Ga2HfPt4Y (11-20) (P-6m2, No. 187), film thickness 6.4 Å by r²SCAN => density of states within about 0.2 eV of the Fermi level 0.588 states/eV per atom
Zr3NbTe8 (R-3m), sheet, 1 layer by r²SCAN (remark: doubtful) => density of states within about 0.2 eV of the Fermi level 0.237 states/eV per atom
LaSn (Cmcm, No. 63) by GGA-PBEsol => density of states within about 0.2 eV of the Fermi level 0.825 states/eV per atom, mean Fermi velocity 3.119 10⁵ m/s
MoNbTaW (110) (P4mm, No. 99), film thickness 6.8 Å by r2SCAN+SOC => density of states within about 0.2 eV of the Fermi level 0.953 states/eV per atom
Pd2Ni, (001) film, about 12 Å thick ({110} on the underlying cubic axes) by HSE => density of states within about 0.2 eV of the Fermi level 0.332 states/eV per atom, spin polarisation near the Fermi level -39.45 %, largest spin moment on one atom 1.502 μB
Cu2PSe4 (I-42m), (101) surface, 14.5 Å film by HISS => density of states within about 0.2 eV of the Fermi level 0.612 states/eV per atom
Cu2MgY (110) (Fm-3m, No. 225), film thickness 7.0 Å by HSE (remark: doubtful) => density of states within about 0.2 eV of the Fermi level 0.492 states/eV per atom
Ir3Si2 (11-20) (P-3m1, No. 164), film thickness 6.0 Å by DFT-LDA => density of states within about 0.2 eV of the Fermi level 0.618 states/eV per atom
O4TaTi (001) (P2/c, No. 13), film thickness 7.5 Å by r²SCAN => density of states within about 0.2 eV of the Fermi level 0.299 states/eV per atom, spin polarisation near the Fermi level 99.55 %, largest spin moment on one atom 0.865 μB
FeSi2Ti2 (C2/m, No. 12) by r²SCAN => density of states within about 0.2 eV of the Fermi level 0.499 states/eV per atom
CaCu2Si (10-10) (P63/mmc, No. 194), film thickness 3.5 Å by GGA-PBEsol (remark: doubtful) => density of states within about 0.2 eV of the Fermi level 0.380 states/eV per atom
CaGe2PtSi (100) (I4mm, No. 107), film thickness 4.4 Å by HSE => density of states within about 0.2 eV of the Fermi level 0.517 states/eV per atom
Sb3Se4 (R-3m, No. 166), sheet, thickness of 2 layers by optB86b-vdW => density of states within about 0.2 eV of the Fermi level 0.383 states/eV per atom
Fe3Ge (Fm-3m), (110) surface, 8.0 Å film by HSE => density of states within about 0.2 eV of the Fermi level 0.244 states/eV per atom, spin polarisation near the Fermi level -9.34 %, largest spin moment on one atom 3.161 μB
BaMgAgGa (R3m), (11-20) surface, 9.4 Å film by GGA-PBEsol => density of states within about 0.2 eV of the Fermi level 0.493 states/eV per atom
CHfN3Zr3 (110) (P4mm, No. 99), film thickness 6.9 Å by GGA-PBEsol => density of states within about 0.2 eV of the Fermi level 0.221 states/eV per atom